{"compound": "manganese-containing Σ = 3 (112)[1-10] symmetrical tilt boundary in face-centred cubic Cu", "system": "sitting substitutionally on Cu positions, solute excess counted as 1.6 solute atoms per nm²", "method": "r²SCAN + Landauer transport", "remark": "this method missed its lab check on pure metals' clean boundaries; the functionals differ widely on the added resistance; what a magnetic solute adds depends strongly on the functional; may not be converged", "spin-up specific resistance [fΩ m²]": 0.210, "spin-resolved specific resistance (spin down) [fΩ m²]": 0.383}
{"compound": "amorphous SnO₂ with an O vacancy", "system": "site mean, E_F set to the CBM, μ = ½E(O₂)", "method": "hybrid DFT (HSE06)", "remark": "a learned potential made the glass; not checked against measurements; some of its traps are shallow in r2SCAN, and may ionise in a larger cell; at some sites another trap is over 1 eV lower", "defect formation energy, q = 0 [eV]": 3.08}
{"compound": "an extra Zn atom in amorphous Zn2SiO4", "system": "charge +2, Fermi level at mid-gap, mean over cells' lowest sites", "method": "DFT (r2SCAN)", "remark": "not checked against measurements; a learned potential made the glass", "solution energy with respect to elemental bulk Zn [eV]": -1.08, "solution energy with a gas-phase Zn atom as reference [eV]": -2.55}
{"compound": "tetragonal lead titanate", "space_group": "P4mm", "system": "Nb_Pb defect", "method": "r²SCAN with HSE06 band edges", "remark": "such peaks were too low in GaN", "luminescence band maximum for radiative capture of a hole by the defect with charge +2 [eV]": 1.14}
{"compound": "Pca2₁ HfO₂ with 6.25% Lu on cation sites, compensated by vacancies on 1.56% of O sites", "system": "-2% biaxially strained (001) film, disorder represented by a single Hf₃₀Lu₂O₆₃ SQS, concerted polarization flip, polar and spacer layers exchanging roles", "method": "r²SCAN+rVV10", "mean anion–cation relative displacement [angstrom]": 0.568, "effective charge of an anion over its travel [e]": -2.02}
{"compound": "ordered Hf₀.₅Zr₀.₅O₂", "space_group": "Pc", "system": "(Ti_Hf + Al_Zr) complex, chemically ordered alloy, most stable configuration at every charge state", "method": "DFT (r2SCAN)", "remark": "the pair may not be bound; not checked against measurements", "relaxation volume for q = -3, E_F at the VBM [Å3]": 2.3, "V_rel (q = -3, E_F = CBM) [Å3]": -4.0}
{"compound": "lone Co adatom on biaxially stretched graphene (3% tensile strain)", "method": "rev-vdW-DF2", "remark": "the same calculation in r2SCAN+rVV10 missed its lab check on barriers", "minimum activation energy for surface diffusion by hopping [eV]": 0.496}
{"compound": "Si dangling bond with two Si and one O back bonds near the Si(001)/HfO₂ interface", "system": "0.4 Å into the Si from interface 1, the upper (001) face of Si against HfO2, total charge 0, reaction: Si• + HCl → Si-Cl + H", "method": "HISS", "remark": "one path at one site in one model; the released atom ends up bonded, not free; an end point may not be fully relaxed; more than one step, with one saddle converged; the path dips below its start; not checked against measurements", "ΔE‡ (forward) [eV]": 0.18}
{"compound": "beta-Si3N4", "space_group": "P63/m", "system": "Tc on Si's site, charge 0, spin 1/2, about Cs symmetry, nucleus: Tc with 4 N at 1.87 to 2.02 Å, part of the defect and with the most spin", "method": "PBEsol on HSE06 geometries", "remark": "not checked against measurements", "eQV_zz/h for the technetium-99 nucleus [MHz]": 33.3}
{"compound": "monoclinic HfO2", "space_group": "P21/c", "system": "W on Hf's site next to interstitial H, net spin 2 μB at charge -1 and 1 μB at charge -2, in a metastable form at charge -2", "method": "DD-r²SCAN", "mass-weighted displacement ΔQ between charge states -1 and -2 [amu^½ Å]": 3.93, "largest atom displacement on changing charge state, -1/-2 [angstrom]": 0.38}
{"compound": "α-Al2O3", "space_group": "R-3c", "system": "Ca on Al's site next to interstitial H, charge +1, spin 1/2, about C1 symmetry", "method": "PBEsol on HSE06 geometries", "integrated spin density summed over all Al sites [electrons]": -0.01, "integrated spin density summed over all Ca sites [electrons]": 0.02, "integrated spin density summed over all H sites [electrons]": 0.00, "integrated spin density summed over all O sites [electrons]": 0.99}
{"compound": "AlN", "space_group": "P63mc", "system": "ordered alloy with Y on 1 of 4 Al sites, wurtzite structure, neutral Al3YN4 cell of symmetry P3m1, Y fills whole (0001) planes, in tension along [0001], other stresses relaxed", "method": "DFT (PBEsol)", "remark": "the cell distorts with no load, and only one orientation of that was followed; a plane has slipped, so the cell is no longer wurtzite", "true tensile stress σ at ε = 1% [GPa]": 3.31, "true tensile stress σ at ε = 2.5% [GPa]": 8.24, "true tensile stress σ at ε = 5% [GPa]": 16.1, "true tensile stress σ at ε = 7.5% [GPa]": 23.1, "true tensile stress σ at ε = 10% [GPa]": 28.7, "true tensile stress σ at ε = 12.5% [GPa]": 32.3}
{"compound": "amorphous gallium zinc oxide with an atomic Ga:Zn ratio of 1:2", "system": "O atom (bonded to 1 Ga and 3 Zn; 2.70 Å from the defect) at interstitial H (charge -1; as a hydroxyl; nearest metals Zn at 2.4 Å, Zn at 2.6 Å, Zn at 2.6 Å, Zn at 2.6 Å and Zn at 2.7 Å)", "method": "DFT (r2SCAN)", "remark": "not checked against measurements; a learned potential made the glass; metals trap two of the electrons, and in HSE06 such forms are almost never as stable as charge +1; includes a lasting rearrangement of the glass; without the cell's charged background, about 0.2 eV higher per unit of positive charge; with the core hole its sign may differ", "O 1s binding energy shift without final-state effects, relative to the O average in the defect-free film [eV]": 0.56, "initial-state oxygen 1s core-electron binding energy minus that of the same atom without the defect [eV]": -0.08}
{"compound": "α-cristobalite SiO₂(101) with a single-silanol density of 4.9 nm⁻²", "system": "band of the wag of NH2 bonded to Hf (one mode per cell) at the reacting site after the step O-HfBr3* + NH3 → O-HfBr2(NH2)* + HBr (earlier: HfBr4 binds at O-H and loses Br as HBr), supercell cross-section 1.6 nm²", "method": "r²SCAN+rVV10", "remark": "the product may have lower forms; less sure, as it couples to atoms that were held", "weight of the assigned motion in the band [%]": 69}
{"compound": "rutile germanium dioxide", "system": "Ru_Ge defect, spin-polarized, total moment 3 μB at charge state +1 and 2 μB at charge state 0", "method": "HISS", "remark": "this method missed its lab check", "trap level E_t − E_v (0/+1) [eV]": 1.24, "trap depth E_c − E_t (0/+1) [eV]": 3.80}
{"compound": "IGZO", "space_group": "P2/m", "system": "(Zn_Ga + Li_Zn) complex, Ga and Zn ordered in rows, charge +1, spin 3/2, about C1 symmetry, nucleus: O with 1 Ga at 1.92 Å, 1 Li at 2.00 Å and 1 Zn at 2.05 Å, 3.34 Å from the atom with the most spin", "method": "r²SCAN on HSE06 geometries", "remark": "in a test radical the isotropic part was over 25% off the all-electron value", "¹⁷O Fermi contact term [MHz]": -29.6, "anisotropic ¹⁷O hyperfine coupling constant b (A∥ = a + 2b) [MHz]": -35.6}
{"compound": "the reaction Hf(NH3)Cp2* → Hf(NH2)Cp2* + H* on Hf/N-terminated HfN(100)", "method": "r²SCAN+rVV10//rev-vdW-DF2", "remark": "this method puts whole depositions too far uphill", "ΔE_r (each adsorbed species calculated separately) [eV]": -1.31}
{"compound": "amorphous Si2N2O with 1.7 NH2, 3.4 OH and 3.4 NH per nm²", "system": "reacted O3 (split into O2 (on Si) and H2NO (with NH2 from the slab, with no bond to the surface)), coverage 0.85 per nm²", "method": "r²SCAN on r²SCAN+rVV10 geometries", "remark": "one small patch, and a learned potential made the glass; the surface is metastable, as it has a lower form; other products may be lower", "ΔE_vac relative to the adsorbate-free surface [eV]": 0.34}
{"compound": "Zr substituted at the Ti position in non-crystalline TiB₂", "system": "mean of the per-site values", "method": "PBEsol on r²SCAN geometries", "remark": "not checked against measurements; a learned potential made the glass", "E_sub with μ_Zr and μ_Ti set to the bulk elements [eV]": 0.40}
{"compound": "dissociation of adsorbed SiH₃CH₃ into adsorbed SiH₂CH₃ and H on CH₂CHCH₂-precovered Co/Si-terminated CoSi(100) (3.4 CH₂CHCH₂/nm²)", "system": "cell cross-section 1.17 nm^2", "method": "RPBE//rev-vdW-DF2", "remark": "the layer rearranges into a higher form than its reference, and a lower one may exist; the barrier may be too high, as the path starts above the reactants' lowest state; the reactant is unbound in this method, so this means little", "barrier height from the adsorbed reactant to the transition state [eV]": 0.24}
{"compound": "amorphous gallium zinc oxide with an atomic Ga:Zn ratio of 5:1", "system": "O atom (neighbours Ga at 1.87 Å (which has 5 O), Zn at 1.90 Å (3 O), Ga at 1.92 Å (6 O)), quenched, defect-free, sample ID 4, 1 eV broadening applied, energy calibrant: measured ZnO peak", "method": "r²SCAN with half a core hole", "remark": "such values missed their lab check; a learned potential made the glass", "oxygen K-edge photoabsorption onset (defined by σ reaching 0.25 Mb) [eV]": 532.69, "normalized first moment of the O K-edge XAS spectrum over 528–548 eV [eV]": 539.45, "1st peak energy in O K-XANES (of 3 peaks) [eV]": 535.3, "energy of the 2nd of 3 peaks in the O K-edge XANES [eV]": 540.4, "energy position of peak 3 of 3 in the O K-edge absorption spectrum [eV]": 546.8}
{"compound": "a single Ge adatom on bare MgO(100)", "method": "rev-vdW-DF2", "remark": "the same calculation in r2SCAN+rVV10 missed its lab check on barriers; assumes that the spin changes freely along the path", "minimum activation energy for surface diffusion by hopping [eV]": 0.598}
{"compound": "Si(001)-(2×1) surface terminated with hydrogen except at the reaction site", "system": "band of the scissor of BH2 bonded to two Si (one mode per cell) at the reacting site after the step B2H6(g) → BH3* + BH3(g) (at the two atoms of one dimer (bare Si and bare Si)), supercell cross-section 2.4 nm²", "method": "r²SCAN+rVV10", "remark": "not checked against measurements; the product may have lower forms", "infrared intensity I_⊥ (per cell, field perpendicular to the surface plane) [km/mol]": 13}
{"compound": "Al4Sb3As", "space_group": "P-43m", "system": "interstitial Mn, an ordered alloy", "method": "DD-RSH-CAM", "remark": "a lower state may be missing; spin-orbit coupling matters here, and is left out; a less sure level; less sure for a partly filled d or f shell; this method missed its lab check", "trap level E_t − E_v (+1/+2) [eV]": 0.89, "trap depth E_c − E_t (+1/+2) [eV]": 0.59}